First-principles data

* *MoO₂Cl₂ + *SiH₃ → *MoO₂Cl + *SiH₃Cl on Si-terminated tetragonal-phase MoSi₂(112): harmonic transition-state theory on optB88-vdW//rev-vdW-DF2 (remark: the same calculation in rev-vdW-DF2 missed its lab check on barriers; only an estimate, as no saddle converged) log₁₀(k1/s⁻¹), forward step, per site with θ = 1 for each adsorbed reactant, T = 200 °C -20.7, log₁₀(k1/s⁻¹), forward step, per site with θ = 1 for each adsorbed reactant, T = 300 °C -14.7, log₁₀(k1/s⁻¹), forward step, per site with θ = 1 for each adsorbed reactant, T = 400 °C -10.6
* ZnInGaO4 in R3m, Fe on Ga's site, ordered model, charge +1, 4 unpaired electrons, no free-carrier scattering, 1e20 defects/cm³: HSE06 (partly with r2SCAN force constants) + T-matrix and Boltzmann transport (remark: the same calculation in r2SCAN missed its lab check on dopants that give free carriers; leaves out scattering by the defect's spin or reorientation; the change in the bonds probably reaches beyond the atoms calculated; the real, disordered material conducts heat much less well) mean rate of pure mass-difference scattering of phonons by defects at 0.5 THz 0.00021 ns⁻¹, mean rate of pure mass-difference scattering of phonons by defects at 1 THz 0.0032 ns⁻¹, mean rate of pure mass-difference scattering of phonons by defects at 1.5 THz 0.017 ns⁻¹, mean rate of pure mass-difference scattering of phonons by defects at 2 THz 0.050 ns⁻¹, mean rate of pure mass-difference scattering of phonons by defects at 3 THz 0.082 ns⁻¹, mean rate of pure mass-difference scattering of phonons by defects at 4 THz 0.56 ns⁻¹
* GaN, Cd_Ga-Hᵢ pair, q = 0, point group Cs: PBEsol at r2SCAN's lattice H-N bond distance at the defect site 1.044 Å, H···A distance (A = nearest acceptor faced by the defect H, here N) 2.178 Å
* TiN(001)–amorphous HfO₂–TiN(001) junction with O added at an areal density of 5.2 nm⁻², Ti atom (bonded to 6 N at 2.11 to 2.15 Å; 4.3 Å into the electrode from the electrode's outer plane) in a stack: PBEsol ΔSCF on r2SCAN geometries (remark: atoms' shifts narrowly missed their lab check; one small model of the interface; the stack has a lower, rebuilt form) Ti 2p3/2 core-level binding energy referenced to EF and calibrated against one experimental peak 455.51 eV, ΔEB(Ti 2p) relative to the mean line inside the electrode 0.00 eV, Ti 2p XPS shift (initial-state part, referenced to the average peak position inside the electrode) 0.00 eV, final-state component of the Ti 2p CLS (vs. mean line in the electrode interior) 0.00 eV
* gas-phase dissociative electron attachment e⁻ + Ti(OMe)3 → Ti(OMe)2 + OCH3⁻: CCSD(T)//ωB97X-D3(BJ) (remark: not checked against measurements) 0 K thermochemical threshold energy 3.29 eV
* clean (111) facet of Cu, MoO2Cl2 adsorbed on a full inhibitor layer of pyridine (bound by pyridine → C5H4N* + ½ H2; 4.7 per nm²), less one molecule per cell,, 1.48 nm² supercell, gas pressure 10 Pa: transition-state theory on rev-vdW-DF2//r2SCAN+rVV10 (remark: not checked against measurements; the inhibitors move aside, over an unknown barrier; with estimated vibrations) log10 θeq of the intact molecule at 400 °C, neglecting reactions -5.6
* gaseous C2H3Cl, name: chloroethylene: ωB97M-V//ωB97X-D3(BJ) (remark: not checked against measurements; spin-contaminated; not a one-electron transition, so may not be a spectrum's first strong band; the ion is at best metastable) vertical photodetachment energy of the anion (loosely associated fragments) 3.84 eV
* Zr2Cd in I4/mmm, r2SCAN structure: r2SCAN meta-GGA areal ballistic conductance for transport normal to the (001) plane 0.440 ×10¹⁵ S/m², areal ballistic conductance for transport normal to the (100) plane 0.602 ×10¹⁵ S/m², areal ballistic conductance for transport normal to the (110) plane 0.627 ×10¹⁵ S/m², areal ballistic conductance for transport normal to the (101) plane 0.601 ×10¹⁵ S/m², areal ballistic conductance for transport normal to the (111) plane 0.627 ×10¹⁵ S/m²
* 4H-SiC in P6₃mc, hexagonal, Si_C-Hᵢ pair, 4H polytype, charge 0, spin 1/2, on the hexagonal site of C, about Cs symmetry, nucleus: Si with 3 C at 1.85 to 1.88 Å and 1 Si at 2.19 Å, 3.81 Å from the atom with the most spin: DD-PBE0 on HSE06 geometries (remark: this charge is never the stable one) atomic spin population (Voronoi partitioning) 0.135 electrons
* AlAs in F-43m, slip by 1/2[110] on (001), between atomic planes 1.42 Å apart: r2SCAN meta-GGA (remark: not checked against measurements) γus (normal relaxation only) 2396 mJ/m², position of the unstable stacking fault as a fraction of the slip vector (normal relaxation only) 0.5, peak restoring shear stress from the GSFE curve, normal-only relaxation 21.25 GPa
* O₂-adsorbed hydroxylated anatase TiO₂ (001) surface, 4.7 terminal OH groups/nm², adsorbed as the whole molecule, 0.78 per square nanometre: r2SCAN+rVV10 (remark: not checked against measurements; the real surface's reconstruction is left out) electronic adsorption energy ΔE_ads, exothermic negative -0.17 eV
* non-crystalline In-Ga oxide of metal composition In:Ga = 2:1, O atom (bonded to 1 In and 2 Ga at 1.84 to 2.23 Å), pristine, quenched model 2: r2SCAN with semicore states (remark: such values missed their lab check; a learned potential made the glass) nuclear quadrupole coupling constant C_Q of ¹⁷O 6.04 MHz
* (Al, H) co-doped rutile TiO₂ (1 Ti-site Al and 1 interstitial H in 8 f.u.), most stable configuration considered, (110) epilayer with 0% biaxial strain, P1 symmetry, undistorted rutile axes ordered so that a ≤ b, one domain, fixed cell, 0 K: r2SCAN+rVV10 with PBEsol's Born charges and ε∞ (remark: this method missed its lab check; seems to include a switch that may be irreversible; the cell is polar, so this may be a frozen ferroelectric's response; r2SCAN+rVV10 missed a lab check of how strain shifts anatase's soft mode; undoped rutile TiO2 comes out much too soft) induced OOP polarization at 1 MV/cm (dielectrically softer sense) 17.44 μC/cm², stored energy density U (E = 1 MV/cm, out of plane, softer polarity) 7.90 J/cm³
* the 180° domain wall on (11-20) in wurtzite InN, the armchair inversion boundary, at -2% biaxial strain across the polar axis: r2SCAN+rVV10 (remark: not checked against measurements; one structure has almost no gap) σDW 295.8 mJ/m², domain-wall migration barrier per unit area 258.7 mJ/m²
* Ti + Os system (two neutral atoms in free space), lowest-energy state found, separate α and β spatial orbitals: scalar-relativistic r2SCAN N↑ − N↓ at 1.3 Å separation 0.00, N↑ − N↓ at 1.4 Å separation 0.00, N↑ − N↓ at 1.5 Å separation 0.00, N↑ − N↓ at 1.6 Å separation 0.00, N↑ − N↓ at 1.8 Å separation 0.00
* wurtzite Al0.67Sc0.33N with La on 8.33% of the cation sites, (0001) film at +3% biaxial strain, one quasi-random Al28Sc16La4N48 cell: DFT (PBEsol) (remark: not checked against measurements) open-circuit longitudinal sound velocity along the c axis 7.55 km s⁻¹
* CH₂NHC_ads on iridium (111): RPBE//rev-vdW-DF2 (remark: the same calculation in rev-vdW-DF2 missed its lab check) formation energy w.r.t. CH₄(g) + NH₃(g) + H₂(g) 3.29 eV
* pristine RuAl (110) facet, Co atom (in C10H8Co; bonded to 10 C, and to Ru of the surface) of reacted CoCp2 (split into C10H8Co (on Ru) and 2 × H (on Ru)), adsorption density 1.00 nm⁻²: r2SCAN+rVV10 (remark: other products may be lower) length of the shortest cobalt–carbon bond 2.03 Å, max. Co-C bond distance 2.17 Å, Co–Ru bond length to the surface 2.85 Å, vertical offset Δz from the highest non-H atom of the pre-adsorption surface 3.2 Å
* loss of one O atom from adsorbed HCHO to the Ni/Si-terminated NiSi(111) surface, leaving CH₂* and O*: r2SCAN+rVV10//rev-vdW-DF2 (remark: the same calculation in rev-vdW-DF2 missed its lab check) activation energy (Ea) relative to the adsorbed reactant state 0.80 eV, transition-state energy referenced to the vapour-phase reactant -1.72 eV
* gas-phase reaction Si(CH3)3(NHSi(CH3)3) + Si(O)(OSiH3)3 → Si(CH2)(CH3)2(NHSi(CH3)3) + Si(OH)(OSiH3)3, second reactant: a molecular model of a non-bridging oxygen, which is an Si-O radical; surface modeled: silica: r2SCAN-D4//ωB97X-D3(BJ) (remark: not checked against measurements) enthalpy barrier at 298 K with respect to the free reactants on the doublet potential energy surface -44.8 kJ/mol
* baddeleyite-type HfO₂, C_O-Ti_Hf pair, charge +4, at a 3-fold site of O, C1 symmetry, local vibrational mode: the 2nd highest of 3, mainly a stretch of O-C: r2SCAN meta-GGA fraction of the mode's kinetic energy localized on the defect's C atom 0.68, normalized kinetic energy distribution (KED) weight in the mode for a neighboring O atom 1.34 Å away from the defect's C 0.27, normalized kinetic energy distribution (KED) weight in the mode for a neighboring O atom 1.29 Å away from the defect's C 0.03
* O vacancy near the interface of m-HfO₂(001) on a-SiO₂, 2.2 Å into the amorphous SiO2 from interface 1, total charge +1, reaction: among the atoms of Si-H-Si, a step that breaks Hf-O, Hf-O, Si-O, Si-O and Si-H and forms Si-Si and O-H: r2SCAN + harmonic transition-state theory (remark: one path at one site in one model; a more direct path may be much lower; may include a change elsewhere in the stack; only H's modes are counted; no tunnelling; not checked against measurements) forward kinetic isotope effect, kH/kD, at 125 °C 2.2, forward kinetic isotope effect, kH/kD, at 400 °C 1.8
* gas-phase dissociative electron attachment e⁻ + YEtCl2 → YCl2 + C2H5⁻: CCSD(T)//ωB97X-D3(BJ) (remark: not checked against measurements) 0 K thermochemical threshold energy 3.04 eV
* [Fe(C₃H₂O₄)₂(H₂O)₂]− in water, octahedral, sextet, ligand bound by 4 carboxyl O; ligand, in any protonation state: malonate: B3LYP-D4/C-PCM with 12 explicit outer waters average bond distance between Fe and the carboxyl O of the ligand 2.002 Å, mean bond length ⟨Fe–Ow⟩ 2.072 Å, number of solute–outer water hydrogen bonds with the solute as donor 4, total number of HBs accepted from the outer solvating waters 7